When Hg$_2$SiO$_4$ (Fddd) is calculated with r2SCAN+D4, the bulk modulus is 80 GPa.
When Ni$_5$Na$_4$O$_{10}$ (P-1) is calculated with r2SCAN+U+rVV10, the bulk modulus is 126 GPa.
When GaV$_4$C$_3$ (P6$_3$/mmc) is calculated with DFT-PBEsol, the bulk modulus is 241 GPa.
We ran DFT-r2SCAN on NaLa2TaO6 (P21/c) and found that its bulk modulus is 109 GPa.
When CdBiS$_2$Br (C2/m) is calculated with r2SCAN+rVV10, the bulk modulus is 46 GPa.
When HgCr2O4 (Fd-3m) is calculated with r2SCAN+rVV10, the bulk modulus is 186 GPa.
We ran DFT-r2SCAN on Bi$_3$La$_4$Te (I4/mmm) and found that its bulk modulus is 53 GPa.
When MgNi27Si26 (Pm-3m) is calculated with DFT-r2SCAN, the bulk modulus is 195 GPa.
We ran DFT-r2SCAN on Au$_2$Gd (I4/mmm) and found that its bulk modulus is 102 GPa.
We ran r2SCAN+rVV10 on ordered CdTe$_{0.2}$Se$_{0.8}$ (P3m1) and found that its bulk modulus is 51 GPa.
When Sc3Mg3Pt2 (P-62m) is calculated with DFT-r2SCAN, the bulk modulus is 84 GPa.
We ran DFT-r2SCAN on Mo$_8$W (I4/mmm) and found that its bulk modulus is 279 GPa.
We ran DFT-r2SCAN on TiRu7O16 (Immm) and found that its bulk modulus is 261 GPa.
We ran DFT-r2SCAN on Al$_4$FePu (Pmma) and found that its bulk modulus is 89 GPa.
When InNi$_6$Te$_2$ (I4mm) is calculated with DFT-r2SCAN, the bulk modulus is 119 GPa.
We ran DFT-PBEsol on Hf2Al3 (Fdd2) and found that its bulk modulus is 120 GPa.
When CoMnPrGe$_2$ (I-4m2) is calculated with DFT-r2SCAN, the bulk modulus is 95 GPa.
We ran r2SCAN+rVV10 on Pt2S3 (R-3m) and found that its bulk modulus is 59 GPa.
When NbBa$_2$O$_4$ (I4/mmm) is calculated with DFT-r2SCAN, the bulk modulus is 122 GPa.
When Zn$_2$Ge$_2$SbP$_3$ (C2) is calculated with DFT-r2SCAN, the bulk modulus is 74 GPa.
We ran r2SCAN+rVV10 on MgRb$_4$Cl$_6$ (R-3c) and found that its bulk modulus is 20 GPa.
We ran DFT-r2SCAN on MgCuO2 (#67) and found that its bulk modulus is 161 GPa.
When CsCl-type strontium oxide is calculated with DFT-r2SCAN, the bulk modulus is 102 GPa. Measurements on SrO (rock salt, Fm-3m) find a bulk modulus of 89.26 GPa (single crystal, 298 K, isothermal, ultrasonic pulse).
When Sn$_2$Ni$_2$NbSc (I-42d) is calculated with DFT-r2SCAN, the bulk modulus is 131 GPa.
When Y$_4$Sb$_3$Se (Cmmm) is calculated with DFT-r2SCAN, the bulk modulus is 67 GPa.
We ran DFT-r2SCAN on Ir$_3$Ba$_4$O$_{10}$ (P2$_1$/c) and found that its bulk modulus is 111 GPa.
When La$_3$SbO$_3$ (C2/m) is calculated with DFT-r2SCAN, the bulk modulus is 86 GPa.
When HfSrSb$_2$ (R-3m) is calculated with DFT-r2SCAN, the bulk modulus is 57 GPa.
We ran r2SCAN+rVV10 on SiAs$_4$Te$_8$ (F-43m) and found that its bulk modulus is 32 GPa.
When β-manganese dioxide is calculated with DFT-r2SCAN, the bulk modulus is 256 GPa. In experiments on it, the bulk modulus is 260 GPa (pyrolusite, isothermal).
We ran DFT-PBEsol on SrCu2O4 (I41/a) and found that its bulk modulus is 119 GPa.
When Dy6Ni2Sn (Immm) is calculated with r2SCAN+rVV10, the bulk modulus is 63 GPa.